DFT results

Within r²SCAN, Y<sub>4</sub>MgPd in F-43m is found to have an elastic tensor component C<sub>11</sub> of 81.4 GPa, an elastic tensor component C<sub>12</sub> of 35.8 GPa and an elastic tensor component C<sub>44</sub> of 19.9 GPa.

Within r²SCAN, LaMg<sub>2</sub>GaSn in I4mm is found to have a calculated bandgap energy of 0.00 eV.

Within r²SCAN, SrAu(SeO<sub>3</sub>)<sub>2</sub> in C2/c is found to have a bulk-to-shear modulus ratio of 2.99, a speed of sound (longitudinal) of 3.54 km/s, a shear wave velocity of 1.70 km/s, a mean sound velocity v<sub>m</sub> of 1.91 km/s, a characteristic Debye temperature Θ of 223 K and a κ<sub>ph</sub>,min of 0.59 W/m·K.

La<sub>2</sub>Pt<sub>6</sub>Al in P-3m1 was studied in r²SCAN, where its La 5d PDOS at E<sub>F</sub> (states/eV/La atom) equals 0.23, its La 4f PDOS at E<sub>F</sub> (states/eV/La atom) equals 0.027, its Pt 5d PDOS at E<sub>F</sub> (states/eV/Pt atom) equals 0.16 and its Al 3p PDOS at E<sub>F</sub> (states/eV/Al atom) equals 0.22.

Rb2Au2Sn in C2/c was studied in r²SCAN, where its DOS at E<sub>F</sub> with SOC equals 0.23 per eV per atom.

Within r²SCAN, Ba<sub>2</sub>CuIn<sub>3</sub> in Cm is found to have a mean Ba Bader volume of 29.5 Å^3, a mean Cu Bader volume of 23.9 Å^3 and a mean In Bader volume of 32.7 Å^3.

Within r²SCAN, Y<sub>2</sub>Ir<sub>4</sub>GaSn<sub>3</sub> in P-4m2 is found to have a reflectance (λ = 450 nm) of 45 %, a reflectance (λ = 550 nm) of 50 %, a reflectance (λ = 633 nm) of 50 % and a reflectance (λ = 650 nm) of 51 %.

Within r²SCAN, CaSi<sub>2</sub>B<sub>2</sub>O<sub>8</sub> in Pnma is found to have a hole effective mass along b of 9.0 m0, a hole mass along the a-axis of 19 m0 and a m<sub>h</sub>* (∥ c) of 24 m0.

Within r²SCAN, TaVMo<sub>6</sub> in P4/mmm is found to have a lightness (L*) of 81, a colour parameter a* of 0.00, a CIE b* of 0.00 and a CIELAB chroma C* of 0.00.

La<sub>2</sub>OS<sub>2</sub> in Pnma was studied in HSE, where its calculated bandgap energy equals 3.08 eV.

Within r²SCAN, PdGeTeO<sub>6</sub> in P-31c is found to have an electron band mass of 2.90 m0.

Within r²SCAN, Rb<sub>2</sub>NaAuF<sub>6</sub> in I4/m is found to have an in-plane (ab) electron effective mass of 6.5 m0.